Calculated properties

| Formula | Space group | System | Method | Remark | Result | expt. |
|---|---|---|---|---|---|---|
| trigonal PoS₂ | P-3m1 | - | r²SCAN+D4 | - | least vertical distance from the holes' band to the next, near its edge 0.77 eV; hole mass in the lightest direction 0.61 mₑ; hole mass in the heaviest direction 0.69 mₑ; holes' distance to the next band at their edge 0.88 eV | - |
| orthorhombic KInSnTe₄ | I222 | - | r²SCAN+rVV10 | - | formation energy -0.56 eV per atom | - |
| Y10Ge6C | P-31m | - | DFT-r2SCAN | - | magnetic moment 0.00 μB per atom | - |
| claudetite I (arsenic trioxide) | - | - | HSE06+D3 | - | static dielectric constant 6.9 | As2O3 (senarmontite type, Fd-3m): static permittivity 3.3 |
| monoclinic PbSnS₂ | P2₁/m | - | r²SCAN+rVV10 | without LO-TO splitting | highest zone-center phonon 279 cm⁻¹ | - |
| CaSn2F6 | P-1 | - | r²SCAN+rVV10 | - | formation energy -3.06 eV per atom | - |
| ScTiCuBe3 | R3m | - | DFT-r2SCAN | - | formation energy -0.14 eV per atom | - |
| SrCu2Ga | R-3m | wavelength: 555, thickness: 10 | DFT-PBEsol | - | redness a* -3; yellowness b* 12; chroma C* 12; share of sunlight that a flat surface absorbs 33 %; transmittance of daylight through a film 10 nm thick 50 %; width of the hyperbolic range of photon energy 0.00 eV | - |
| tetragonal LaNiAsN | P4/nmm | - | DFT-r2SCAN | - | density 7.46 g/cm³; cohesive energy 5.08 eV/atom; states at Fermi level 0.332 per eV per atom | - |
| hexagonal Zr₅Ge₃ | P6₃/mcm | - | DFT-r2SCAN | - | product of λ and the phonons' mean square energy in r2SCAN 107 meV²; logarithmic mean energy of the phonons that couple 18.0 meV | - |
| rhombohedral BaBiPo₈ | R-3m | - | r²SCAN+rVV10 | - | density 8.73 g/cm³; energy above competing phases 125 meV/atom; cohesive energy 2.74 eV/atom; states at Fermi level 0.34 per eV per atom | - |
| YZrSb | I4/mmm | - | r²SCAN+rVV10 | - | density 6.64 g/cm³; energy above competing phases 14 meV/atom; cohesive energy 5.31 eV/atom; states at Fermi level 0.93 per eV per atom | - |